Computed values

Within r2SCAN+rVV10 on rescaled r2SCAN geometries, the V_Si–B complex in Ni₃Si [Pm3̄m, No. 221] (B coordinated by 12 Ni) (remark: not checked against measurements) is found to have a binding energy of interstitial B to the vacancy (positive if they attract, without zero-point energy) of 2.36 eV and a binding energy of interstitial B to the vacancy (positive if they attract, with zero-point energy from r2SCAN) of 2.47 eV.

Vacancy-trapped boron in Cu [Fm3̄m, No. 225] (B coordinated by 12 Cu) was studied in PBEsol on rescaled r2SCAN geometries (remark: not checked against measurements), where its binding energy of interstitial B to the vacancy (positive if they attract, without zero-point energy) equals 1.20 eV and its binding energy of interstitial B to the vacancy (positive if they attract, with zero-point energy from r2SCAN) equals 1.29 eV.

Within RPBE on rescaled r2SCAN geometries, B trapped at a vacancy of Ti in TiN [Fm-3m] (B next to 3 N) (remark: not checked against measurements) is found to have a binding energy of interstitial B to the vacancy (positive if they attract, without zero-point energy) of 3.53 eV and a binding energy of interstitial B to the vacancy (positive if they attract, with zero-point energy from r2SCAN) of 3.52 eV.

Within RPBE on rescaled r2SCAN geometries, the V_Ti–B complex in TiAl [P4/mmm, No. 123] (B adjacent to 4 Ti and 8 Al) (remark: not checked against measurements; run without spin, though r2SCAN would give the crystal moments; it has a very soft mode at the vacancy, so its vibrations are rough) is found to have a binding energy of interstitial B to the vacancy (positive if they attract, with zero-point energy from r2SCAN) of 0.21 eV.